First-principles data

We ran HSE on a neutral In-on-Sb antisite (In$_{Sb}$) (next to 4 In) in orthorhombic AlAs$_2$In$_3$Sb$_2$ [Pmm2, no. 25] (supercell of 32 atoms) and found that its calculated occupied-unoccupied gap is 0.000 eV and its maximum spin magnetic moment on a single atom is 0.000 μB.
We ran GGA-PBEsol on a neutral Cu-on-Au antisite (Cu$_{Au}$) (site 1 of 2) in orthorhombic Au$_3$Ba$_2$Cu [Fmmm, no. 69] (supercell of 36 atoms) and found that its electronic DOS in a window of about ±0.4 eV centered on the Fermi energy is 0.402 states/eV per atom.
We ran HSE on trigonal AlAs$_2$In$_2$N(11$\bar{2}$0) surface [P3m1, no. 156] (3.9 Å thick) and found that its calculated E$_{gap}$ is 2.46 eV.
When monoclinic S$_5$Sc$_5$Si(100) surface [C2/m, no. 12] (16.5 Å thick) is calculated with HSE, the electronic DOS in a window of about ±0.2 eV centered on the Fermi energy is 0.287 states/eV per atom.
When a nanosheet of trigonal PbTe$_2$Zn [P3m1, no. 156] (1L nanosheet) is calculated with TASK (remark: doubtful), the electron affinity (EA) is 3.59 eV.
We ran r²SCAN on the (110) surface of MgZrCo [Cmcm] (12.4 Å film) and found that its WF is 2.79 eV.
When orthorhombic IrZr(001) surface [Cmcm, no. 63] (6.5 Å thick) is calculated with r²SCAN, the electronic DOS in a window of about ±0.2 eV centered on the Fermi energy is 0.588 states/eV per atom.
When a neutral Mn vacancy (V$_{Mn}$) (4-fold site) in monoclinic BaMn$_2$O$_{14}$Si$_4$Sr$_2$ [C2, no. 5] (supercell of 46 atoms) is calculated with GGA-PBEsol, the total spin moment per cell is 9 μB and the maximum spin magnetic moment on a single atom is 3.126 μB.
When orthorhombic GaIn$_4$SeTe$_4$(100) surface [Imm2, no. 44] (6.4 Å thick) is calculated with r²SCAN, the electronic DOS in a window of about ±0.2 eV centered on the Fermi energy is 0.407 states/eV per atom.
When a Cd dopant on an Al site (Cd$_{Al}$) (10-fold site) in orthorhombic Al$_2$Pd [Pnma, no. 62] (1 in every 16 substituted) is calculated with HISS, the electronic DOS in a window of about ±0.4 eV centered on the Fermi energy is 0.121 states/eV per atom.
When orthorhombic CuLa$_2$Mg$_4$Pt [Amm2, no. 38] is calculated with HSE (remark: doubtful: it includes the strain energy of another functional's geometry), the formation energy per atom is -0.49 eV per atom.
We ran LAK on a neutral Hf vacancy (Vac$_{Hf}$) in cubic HfMn$_4$V [F$\bar{4}$3m, no. 216] (supercell of 24 atoms) (remark: doubtful) and found that its electronic DOS in a window of about ±0.4 eV centered on the Fermi energy is 0.854 states/eV per atom, its degree of spin polarisation around E$_F$ is -26.99 %, its total spin moment per cell is 37.21 μB and its maximum spin magnetic moment on a single atom is 3.253 μB.
We ran PET-OMat-S (machine-learned potential) on hexagonal NiRu$_2$Sc$_3$Sn$_3$(10$\bar{1}$0) surface [P$\bar{6}$2m, no. 189] (19.2 Å thick) and found that its surface energy is 1.39 J m⁻².
When a Se dopant on an O site (Se$_{O}$) (site 1 of 4) in monoclinic GeO$_4$Sr$_2$ [P2$_1$/c, no. 14] (1 in every 16 substituted) is calculated with r²SCAN+rVV10, the energy of substitution is 3.60 eV.
We ran r²SCAN on a Bi dopant on a Mg site (Bi$_{Mg}$) in tetragonal Cs$_3$H$_5$Mg [I4/mcm, no. 140] (1 in every 4 substituted) and found that its calculated occupied-unoccupied gap is 1.062 eV.
We ran r²SCAN on trigonal Cd$_2$Hg$_3$S$_6$Zn [P3m1, no. 156] and found that its a-axis lattice constant is 4.109 angstrom and its c-axis lattice parameter is 20.29 angstrom.